{"compound": "Mg3BN3", "space_group": "P63/mmc", "system": "at 8 GPa", "method": "HSE06 hybrid DFT", "computed minimum direct band gap [eV]": 2.691}
{"compound": "In2Al", "space_group": "C2/m, no. 12", "method": "HSE06 hybrid DFT", "ΔEf [eV atom⁻¹]": 0.13}
{"compound": "Ag2Ga2S3Te", "space_group": "C2", "system": "+0.75% biaxial strain in the (010) plane", "method": "HSE06 hybrid DFT", "maximum first-shell Ag–neighbour separation r_max [Å]": 2.782, "(010) out-of-plane strain [%]": -0.897}
{"compound": "Au2Al2Se3S", "space_group": "P1", "method": "rev-vdW-DF2", "remark": "doubtful: it includes the strain energy of another functional's geometry", "mixing enthalpy with respect to P2/c AuAlS2 and P2/c AuAlSe2 [meV per atom]": 7.534}
{"compound": "Hf2V3Co", "space_group": "R-3m", "system": "+2% uniaxial strain along [11-20]", "method": "HSE06 hybrid DFT", "minimum optical phonon frequency ω_min at the Γ point (imaginary modes negative) [1/cm]": 20.98}
{"compound": "LaCu2ZnHg", "space_group": "F222, no. 22", "method": "DFT (PBEsol)", "D(E) averaged from about 0.4 eV below to about 0.4 eV above EF [states/eV per atom]": 0.586, "frequency of the highest optical mode at Γ in the computed cell [1/cm]": 224.2, "mixing enthalpy with respect to I4/mmm LaCu2Zn2 and I4/mmm LaCu2Hg2 [meV per atom]": 4.968}
{"compound": "Ga2SeTe2", "space_group": "Imm2, no. 44", "method": "MACE-MPA-0 (machine-learned potential)", "isotropic shear modulus μ (Hill approximation) [GPa]": 16.65, "E_Hill [GPa]": 41.41, "Poisson's ratio (Voigt–Reuss–Hill average)": 0.244, "polycrystalline longitudinal elastic wave velocity vl [km/s]": 3.099, "transverse sound velocity vt of the polycrystalline aggregate [km/s]": 1.804, "θD from the mean sound velocity [K]": 190.2}
{"compound": "LaBiO4", "space_group": "C2/c", "method": "DFT (PBEsol)", "remark": "doubtful: two programs disagree under PBEsol", "computed bandgap energy [eV]": 0.96}
{"compound": "Lu2ScF9", "space_group": "R-3, no. 148", "method": "DFT (PBEsol)", "volume per atom [Å3/atom]": 13.1}
{"compound": "W2AgCuAl8", "space_group": "P312", "method": "HSE06 hybrid DFT", "D(E) averaged from about 0.4 eV below to about 0.4 eV above EF [states/eV per atom]": 0.416}
{"compound": "La4CuIn", "space_group": "P4/mmm, no. 123", "method": "DFT (PBEsol)", "remark": "without LO-TO splitting", "highest phonon wavenumber at q = 0 (without LO–TO splitting) [1/cm]": 117}
{"compound": "Sn2CuIn", "space_group": "P4/mmm", "system": "on the lattice of Ag2CuIn", "method": "DFT (PBEsol)", "ρ × λ parallel to the c axis [10⁻¹⁶ Ω m²]": 6.435}
{"compound": "YRhZn", "space_group": "Cmcm, no. 63", "method": "r2SCAN meta-GGA", "volume per atom [Å3/atom]": 18.8}
{"compound": "YInSe3", "space_group": "R3m", "method": "rev-vdW-DF2", "volume per atom [Å3/atom]": 28.6}
{"compound": "Mg2CuGa3", "space_group": "Pmm2, no. 25", "method": "DFT (PBEsol)", "incompressibility [GPa]": 64}
{"compound": "Li2SnI6", "space_group": "R-3", "method": "rVV10", "volume per atom [Å3/atom]": 34.3}
{"compound": "La2AuSi", "space_group": "Amm2, no. 38", "method": "DFT (PBEsol)", "ΔEf [eV atom⁻¹]": -0.74}
{"compound": "SrMg2N2", "space_group": "P-3m1", "system": "+1.5% uniaxial strain along [1-100], other dimensions held", "method": "AM05", "total energy per atom referenced to zero strain [meV per atom]": 1.771, "stress along the uniaxial loading direction (positive for tension) [GPa]": 2.797}
{"compound": "AuAlI4", "space_group": "I-4, no. 82", "method": "HSE06 hybrid DFT", "θD from the mean sound velocity [K]": 89.33}
{"compound": "TaNb2Ti2Mo", "space_group": "Cmmm", "method": "DFT (PBEsol)", "volume per atom [Å3/atom]": 16.8}
{"compound": "ordered In0.5Ga0.5P0.75As0.25", "space_group": "R3m, no. 160", "method": "r2SCAN meta-GGA", "ΔEf [eV atom⁻¹]": -0.39}
{"compound": "BaTiAs2", "space_group": "P63/mmc, no. 194", "system": "+2.4% equibiaxial strain in (0001)", "method": "HSE06 hybrid DFT", "volume per atom [Å3/atom]": 25.1}
{"compound": "ordered Sn0.5Ge0.5Se2", "space_group": "C2/m, no. 12", "system": "+1.5% biaxial (100) strain at constant perpendicular cell length", "method": "HSE06+D3(BJ)", "computed bandgap energy [eV]": 0.87}
{"compound": "ordered NaGaS0.5Te1.5", "space_group": "P3m1, no. 156", "method": "HSEsol", "computed bandgap energy [eV]": 0.00}
{"compound": "B2 CoFe", "space_group": "Pm-3m", "method": "vdW-DF2", "magnetic moment [Bohr magnetons per atom]": 2.19, "experiment": "saturation moment per atom 2.42 μB (ordered alloy)"}
{"compound": "RbNa2H3", "space_group": "Immm", "system": "+0.75% uniaxial strain along [001]", "method": "r2SCAN0", "volume per atom [Å3/atom]": 18.3}
{"compound": "ordered CsAcSe1.5S0.5", "space_group": "Pm, no. 6", "method": "DFT (PBEsol)", "volume per atom [Å3/atom]": 36.5}
{"compound": "Mg2AsCl", "space_group": "P4/mmm, no. 123", "method": "vdW-DF2", "θD from the mean sound velocity [K]": 354.6}
{"compound": "Cs4Cu4Te3Se", "space_group": "Cm", "system": "-4.5% uniaxial strain along [100]", "method": "PET-OMAD-S (machine-learned potential)", "total energy per atom referenced to zero strain [meV per atom]": 3.831, "stress along the uniaxial loading direction (positive for tension) [GPa]": -0.677}
{"compound": "ordered Mg0.75Cd0.25O", "space_group": "Cmmm, no. 65", "method": "SG4", "incompressibility [GPa]": 153}
{"compound": "NbSn2", "space_group": "I4/mcm, no. 140", "method": "HSEsol+SOC", "D(E) averaged from about 0.2 eV below to about 0.2 eV above EF [states/eV per atom]": 0.494}
{"compound": "Sr2Ni2GaGe", "space_group": "P4mm, no. 99", "method": "r2SCAN meta-GGA", "ΔEf [eV atom⁻¹]": -0.43}